Compound	Symmetry	Case	Functional	Remark	Result
wurtzite GaN doped with Si (12.5% of cation sites), charge-compensated by cation vacancies (4.17% of cation sites)	-	unstressed, disorder represented by a single Ga40Si6N48 quasirandom cell	LDA	not checked against measurements	low-frequency dielectric constant for E ⊥ c, clamped cell 9.74; ε_33^S (static) 10.74
bare RuAl(110)	-	surface Ru atom (bonded to 6 Al and 4 Ru, and to O of the adsorbate; 0.1 Å above the adsorbate-free surface's top heavy atom) beside reacted MoO2Cl2 (split into Cl2MoO (on Al and Ru) and O (on Al and Ru)), coverage 1.00 per nm²	PBEsol ΔSCF on r2SCAN+rVV10 geometries	its lab check passed, but had no case like this; other products may be lower	Ru 3d5/2 CLS relative to the substrate component 0.05 eV
gas-phase dissociative electron attachment e⁻ + AlMeI2 → AlMeI + I⁻	-	-	PBE0-D3(BJ)//ωB97X-D3(BJ)	not checked against measurements	E_th (thermochemical, 0 K) 0.52 eV
beta-Si3N4	P63/m	N on Si's site, net spin 0 μB at charge -3 and 1 μB at charge -4, in a metastable form at charge -3	r2SCAN	a lower electronic state was found; one charge is never the lowest (negative U); the same atoms are lower as another defect; an unsure charge correction; such values missed their lab check	relaxation energy in charge state -3, from the equilibrium geometry of charge state -4 1.01 eV
clean (0001)-oriented α-Al2O3 surface	-	surface Al atom (bonded to 3 O, and to Br of the adsorbate; 0.4 Å above the adsorbate-free surface's top heavy atom; one of 3 alike) beside reacted SiBr4 (split into Br3Si (on Al and O) and Br (on Al)), surface coverage 0.73 nm⁻²	PBEsol ΔSCF on r2SCAN+rVV10 geometries	its lab check passed, but had no case like this; other products may be lower	Al 2p3/2 CLS relative to the substrate component 0.57 eV
single Cu adatom on α-cristobalite SiO2(101) with 4.9 Si-H per nm²	-	prior to any reaction with the substrate	r2SCAN+rVV10	this method missed its lab check	−E_ads, relative to the free atom (positive for stable adsorption) 0.35 eV
Σ83 (992)[1-10] symmetric tilt grain boundary in bcc Ta	-	-	r2SCAN	not checked against measurements; may depend on the cell's size	work of separation per unit area 4.28 J/m2
fluorine-terminated bixbyite-type In2O3(111) with a F surface density of 3.4 nm⁻²	-	reaction In* + 3 F* + 3 H(Me2amd)(g) → In vacancy + In(Me2amd)3(g) + 3 HF(g) (Me2amd = N,N'-dimethylacetamidinate) at a top In atom (originally bonded to 3 O and 3 F), surface unit cell of 1.78 nm²	rev-vdW-DF2//r2SCAN+rVV10	r2SCAN+rVV10 missed its lab check on which materials etch	overall reaction energy per atom removed 5.06 eV
the first transition state in the aqueous cleavage of the Sn-O bond of Sn(OH)3-OIn(OH)2(H2O) (a cluster model of an oxide of In, Ga, Zn or Sn, such as IGZO or ITO) by H2O2 (keeping its O-O bond)	-	3 further explicit waters, etchant at 1 mol/L, a path on which the metal first binds the new group; at this point: Sn-O forms	B3LYP-D4/C-PCM	-	r(Sn–O_leaving) 2.102 Å; imaginary frequency (absolute value) 77 cm^-1; Sn-O distance (forming bond) 3.322 Å; angle between the incoming and leaving groups at the reaction center 84 °
H_i in low-density a-InGaZnO4 (ρ = 4.75 g/cm³)	-	mean over 3 sites with 3 In around the hydroxyl's O, Fermi level at the conduction band minimum, against ½H2	HSE06	a learned potential made the glass; not checked against measurements	defect formation energy, q = +1 -0.21 eV
gas-phase reaction SeEt2 + HF → SeEtF + C2H6	-	-	r2SCAN-D4//PBE0-D3(BJ)	not checked against measurements; the barrier from the reactants' complex may be much higher	single-step enthalpy barrier at 298 K from separated reactants 262.0 kJ/mol
Si–Cl cleavage through HF-assisted water attack on SiCl2(OH)-Cl in aqueous solution	-	3 additional explicit H₂O, etchant at 1 mol L⁻¹, associative reaction path	ωB97M-V/SMD//B3LYP-D4	this method missed its lab check	overall free-energy barrier ΔG‡ (25 °C, largest climb from the reactants or any earlier minimum, even an off-pathway one) 55.4 kJ/mol; lg(k/s⁻¹) per bond from Eyring theory at 25 °C and c(etchant) = 1 mol/L 3.1; per-bond log_10(k_TST/L mol⁻¹ s⁻¹) at 25 °C in the dilute limit 4.4
Σ3 (55-7)/(-1-13) [1-10] asymmetric tilt grain boundary in rhodium, fcc phase	-	-	r2SCAN	-	d_min(Rh-Rh) 2.42 Å
AlN(0001) with a mixed 3:1 NH2:NH3 termination, one group on every top Al atom	-	tricarbonyl(1,3-cyclohexadiene)ruthenium adsorbed, 1.00 nm² slab cell, gas phase at 10 Pa	transition-state theory on rev-vdW-DF2//r2SCAN+rVV10	not checked against measurements; the polar slab has an unscreened field	log10 of the equilibrium fractional coverage by the intact molecule at 250 °C, ignoring reactions -9.7
elementary step CH2CN* → CH2* + CN* on CoSi(100) with mixed Co/Si termination	-	-	rev-vdW-DF2	-	d(C–C) at the saddle point for the bond being cleaved 1.92 Å; magnitude of the imaginary vibrational wavenumber at the saddle point, slab kept rigid 272 cm^-1; net adsorbate charge at the transition state from Bader analysis -1.50 e; zero-point vibrational energy correction to the forward reaction barrier -0.05 eV
Si0.5Ge0.5(100) with coadsorbed OH (on every dimer Si) and H (on every dimer Ge) in an alternating-side pattern along the row	-	etch step (*Ge)(*GeH)(*Si)Si(OH) + HCl(g) → (*Ge)(*GeH)(*Si)SiCl + H2O(g) (HCl replacing OH), central Si, starting bonds to O/Si/Ge/Ge = 1.66/2.36/2.40/2.47 Å, dissociation of the 1.66 Å bond, 1.22 nm² per cell	HSE06-D3(BJ)//r2SCAN+rVV10	its k-points omit Γ, so the gap may be too wide; one random arrangement of the alloy	calculated energy gap E_g of the thin slab with its surface states prior to the reaction 1.89 eV; position of the slab's highest filled level prior to reaction, with the vacuum level set to zero -4.99 eV; slab conduction band minimum (CBM) including surface states, relative to vacuum, before reaction -3.10 eV; calculated E_g of the thin slab at the TS, surface states included 1.88 eV; calculated electronic band gap of the thin slab model at the end of the step, including surface states, with any evolved gas removed 1.91 eV; vacuum-referenced energy of the slab's highest occupied state after reaction and desorption of any volatile product -5.20 eV